Calculations on MgGa2S4 [C2/c] with r²SCAN+rVV10 yield an E<sub>coh</sub> of 3.97 eV/atom.
With DFT (r2SCAN), we obtain for Cs2HgSn3Se8 [P212121] an E<sub>coh</sub> of 3.00 eV/atom.
Experiment gives HgCl2 (Pnma) a cohesive energy of 1.84 eV per atom (heats of formation). Calculations on mercury dichloride [Pnma] with DFT (r2SCAN) yield an E<sub>coh</sub> of 1.79 eV/atom.
With r²SCAN+rVV10, we obtain for NaAsS<sub>2</sub> [P2<sub>1</sub>/c] an E<sub>coh</sub> of 3.30 eV/atom.